r2SCAN+rVV10 run on Cs2Au [I4/mmm], (001) surface finished: surface formation energy = 0.2 J/m^2
r²SCAN run on tetragonal Ta4PtP(112) surface [P4/mcc] finished: surface formation energy = 2.2 J/m^2